First-principles data

Calculations on a substitutional Ge impurity at the N site (Ge_N) in GaN (spin state with total moment 2 μB for defect charge +1 and 1 μB for defect charge 0) with r2SCAN (remark: such barriers missed their lab check, and real ones can be far lower) yield a ΔE_b for e⁻ capture (Marcus), initial charge state +1 of 0.59 eV and a non-radiative hole-capture barrier by Marcus theory, starting from charge state 0 of 0.06 eV.

Calculations on a pair made of an O vacancy and a substitutional Nb impurity at the Hf site (V_O–Nb_Hf) in monoclinic HfO2 (O site type: 3 × Hf at mean 2.08 Å, spin polarization 1 μB at q = -2 and 2 μB at q = -3, metastable minimum used for q = -2) with r2SCAN (remark: the spin is unsure; from an extrapolated curve; such barriers missed their lab check, and real ones can be far lower) yield a ΔE_b for e⁻ capture (Marcus), initial charge state -2 of 0.11 eV.

Calculations on interstitial Ca (Ca_i) in Si (spin state with total moment 1 μB for defect charge +1 and 2 μB for defect charge 0) with r2SCAN (remark: the spin is unsure; such barriers missed their lab check, and real ones can be far lower) yield a ΔE_b for e⁻ capture (Marcus), initial charge state +1 of 0.00 eV.

With DD-r2SCAN, we obtain for a substitutional Hg impurity at the Si site (Hg_Si) in α-quartz SiO2 (total magnetization (μB): 0 for q = 0, 1 for q = -1, metastable minimum for q = -1) (remark: a lower electronic state was found; the carrier changes its orbital on the way; one vibration describes it poorly; such barriers missed their lab check, and real ones can be far lower) a ΔE_b for e⁻ capture (Marcus), initial charge state 0 of 0.08 eV.

Calculations on interstitial Ir (Ir_i) in β-Si3N4 (spin state with total moment 2 μB for defect charge +1 and 1 μB for defect charge 0) with r2SCAN (remark: other motions may carry the capture; such barriers missed their lab check, and real ones can be far lower) yield a ΔE_b for e⁻ capture (Marcus), initial charge state +1 of 0.27 eV.

With HSE06, we obtain for a substitutional Cu impurity at the Si site (Cu_Si) in 4H-SiC (h configuration on the Si sublattice, M(q = 0) = 3 μ_B, M(q = -1) = 2 μ_B) (remark: such barriers missed their lab check, and real ones can be far lower) a ΔE_b for e⁻ capture (Marcus), initial charge state 0 of 2.46 eV, a ΔE_b for hole capture, q = -1 (classical, from potential energy curves along the configuration coordinate) of 0.99 eV and a non-radiative hole-capture barrier by Marcus theory, starting from charge state -1 of 0.86 eV.

Calculations on a pair made of interstitial H and a Ge vacancy (H_i–V_Ge) in Ge (spin state with total moment 1 μB for defect charge -2 and 0 μB for defect charge -3) with HSE06 (remark: less sure for a partly filled level; other motions may carry the capture; such barriers missed their lab check, and real ones can be far lower) yield a non-radiative hole-capture barrier by Marcus theory, starting from charge state -3 of 1.38 eV.